Simulation summary

hydrogen interstitial (H_i) in low-density amorphous InGaZnO4, density 5.24 g/cc (sample #6, 168 atoms) was studied in HSE06 + transition-state theory with r²SCAN prefactors (remark: a learned potential made the glass; the activation energy is too high, to judge by measurements), where its Ea(D) of the defect (q = +1, 100–400 °C) equals 1.44 eV and its log10 of the frequency factor D0 for diffusion in cm²/s, charge +1, 100–400 °C equals -1.5.